Simulation summary

With LDA, we obtain for MnRh2WO8 (Cmmm, #65) a DOS within ~0.4 eV of EF of 0.489 states/eV per atom, a spin polarization P close to the Fermi level of 7.63 % and a maximum atom-resolved spin moment of 2.378 μ_B.
With vdW-DF-C09, we obtain for TiMo3Se6Te2 (Cm, #8) a DOS within ~0.4 eV of EF of 0.327 states/eV per atom.
With HSE06, we obtain for NbNiPt (Pma2) (on the lattice of NbCuNi) a DOS within ~0.4 eV of EF of 0.836 states/eV per atom.
With r2SCAN, we obtain for Mg3CdHf4Ni6 (Pm, #6) (using the Mg3CdHf4Pt6 cell parameters) (remark: doubtful: the average over energy may be far from the value at the Fermi level itself, and can even change the other way) a DOS within ~0.4 eV of EF of 0.684 states/eV per atom.
Calculations on ordered Hf1.5Zr0.5C (Pm, #6) with PBEsol yield a DOS within ~0.4 eV of EF of 0.531 states/eV per atom and an energy difference ΔE with respect to the R-3m ordered configuration of 0.061 meV atom⁻¹.
With mTASK, we obtain for Nb5Ir7 (Pmm2, #25) (remark: doubtful: the average over energy may be far from the value at the Fermi level itself, and can even change the other way) a DOS within ~0.4 eV of EF of 0.730 states/eV per atom.
With PBEsol, we obtain for PdHgIn4 (P4/mmm) a DOS within ~0.4 eV of EF of 0.344 states/eV per atom.
Calculations on Sr2Cr3O3S2 (Pbam, #55) with r2SCAN yield a DOS within ~0.4 eV of EF of 0.134 states/eV per atom, a spin polarization P close to the Fermi level of 90.51 % and a maximum atom-resolved spin moment of 3.704 μ_B.
With r2SCAN, we obtain for V11Co (Immm) (+1.2% uniaxial strain along [001]) a DOS within ~0.4 eV of EF of 1.241 states/eV per atom, a strain energy per atom of 0.722 meV atom⁻¹ and a uniaxial stress (+ tensile, − compressive) of 1.024 GPa.
With r2SCAN+D3(BJ), we obtain for MnIrO4 (P21, #4) (using the MnCoO4 cell parameters) a DOS within ~0.4 eV of EF of 0.392 states/eV per atom, a spin polarization P close to the Fermi level of -2.20 % and a maximum atom-resolved spin moment of 2.618 μ_B.
Calculations on Fe13Co2 (C2/m) with r2SCAN yield a DOS within ~0.4 eV of EF of 0.610 states/eV per atom, a spin polarization P close to the Fermi level of -55.07 % and a maximum atom-resolved spin moment of 2.847 μ_B.
Calculations on La2BiTe (Cmme) with r2SCAN+SOC yield a DOS within ~0.4 eV of EF of 0.524 states/eV per atom.
With PBEsol+SOC, we obtain for LiNi2 (Imma, #74) a DOS within ~0.4 eV of EF of 1.000 states/eV per atom, a maximum atom-resolved spin moment of 0.418 μ_B and a maximum absolute local orbital moment of 0.040 μ_B.
Calculations on HfZr7C4P (R3m, #160) with LAK yield a DOS within ~0.4 eV of EF of 0.347 states/eV per atom.
Calculations on BaFePtP2 (F222, #22) (under uniaxial strain of -4.5% in the [110] direction) with r2SCAN yield a DOS within ~0.4 eV of EF of 0.590 states/eV per atom and a maximum atom-resolved spin moment of 2.295 μ_B.
Calculations on GeSi10C5 (P3m1, #156) (P = 4 GPa) with GFN1-xTB (tight binding) yield a DOS within ~0.4 eV of EF of 0.263 states/eV per atom.
With AM05, we obtain for IrRh2Pt12 (I4/m, #87) (P = 20 GPa) a DOS within ~0.4 eV of EF of 1.435 states/eV per atom.
Calculations on CoIr2Ni3GeSi5 (Pmm2) with rMS-RPBEl yield a DOS within ~0.4 eV of EF of 0.302 states/eV per atom, a spin polarization P close to the Fermi level of -8.76 % and a maximum atom-resolved spin moment of 0.598 μ_B.
Calculations on InB6N4As3 (Imm2, #44) (using the InB6N4P3 cell parameters) with PBEsol yield a DOS within ~0.4 eV of EF of 0.105 states/eV per atom.
With PBEsol, we obtain for Sc8AsP3Te4 (R-3m, #166) a DOS within ~0.4 eV of EF of 0.417 states/eV per atom, a Voigt–Reuss–Hill shear modulus of 54.63 GPa, a polycrystalline Young's modulus (Hill) of 134.8 GPa, an elastic modulus C11 of 153.7 GPa, an elastic modulus C12 of 41.76 GPa and an elastic modulus C13 of 56.95 GPa.
With OFR2, we obtain for Zr3TaMo8 (R3m, #160) a DOS within ~0.4 eV of EF of 0.631 states/eV per atom.
Calculations on elemental iron (Fm-3m, #225) (moments aligned in the same direction) with PBEsol yield a DOS within ~0.4 eV of EF of 1.650 states/eV per atom and a maximum atom-resolved spin moment of 0.000 μ_B. Experimentally, Fe (γ (fcc), Fm-3m) has an ordered moment of 0.7 μB (for Fe, approximate, metastable γ-Fe at low temperature).
Calculations on FeCoMn (Pnma) (-1% uniaxial strain along [010]) with HSE12s yield a DOS within ~0.4 eV of EF of 0.587 states/eV per atom, a strain energy per atom of 0.937 meV atom⁻¹ and a uniaxial stress (+ tensile, − compressive) of -2.997 GPa.
Calculations on HfZr2Ni4Ge4 (Immm, #71) (under uniaxial strain of +0.5% in the [100] direction) with vdW-DF2 yield a DOS within ~0.4 eV of EF of 0.445 states/eV per atom.
With r2SCAN, we obtain for Pt6Cu8SnPb (P-1, #2) ((001) in-plane biaxial strain of -1%) a DOS within ~0.4 eV of EF of 0.319 states/eV per atom, a strain energy per atom of 2.026 meV atom⁻¹ and a mean in-plane stress (negative in compression) of -2.260 GPa.
Calculations on HfTa2Mn3 (P4/mmm, #123) with MS-PBEl yield a DOS within ~0.4 eV of EF of 0.642 states/eV per atom.
Calculations on Sr3Sc2Cr2As2O5 (I4/mmm, #139) (using the Ba3Sc2Cr2As2O5 cell parameters) with r2SCAN yield a DOS within ~0.4 eV of EF of 0.255 states/eV per atom and a maximum atom-resolved spin moment of 3.360 μ_B.
Calculations on Re3Pt12Cu (P4/mmm, #123) (+4.5% shear deformation between [001] and [100]) with PBEsol yield a DOS within ~0.4 eV of EF of 1.140 states/eV per atom, a strain energy per atom of 12.80 meV atom⁻¹ and a shearing stress of 6.259 GPa.
With vdW-DF2, we obtain for Fe2CoPt3 (Cmmm) (at 5 GPa) a DOS within ~0.4 eV of EF of 0.978 states/eV per atom, a spin polarization P close to the Fermi level of -37.82 % and a maximum atom-resolved spin moment of 2.853 μ_B.
Calculations on Nb8Sn3AuC4 (Imm2) with LDA yield a DOS within ~0.4 eV of EF of 0.508 states/eV per atom.
Calculations on lutetium dodecaboride (Fm-3m, #225) with r2SCAN yield a DOS within ~0.4 eV of EF of 0.071 states/eV per atom.
Calculations on Fe6AlGaSi4 (P6/mmm, #191) with PBEsol+SOC yield a DOS within ~0.4 eV of EF of 0.614 states/eV per atom, a maximum atom-resolved spin moment of 1.509 μ_B and a maximum absolute local orbital moment of 0.052 μ_B.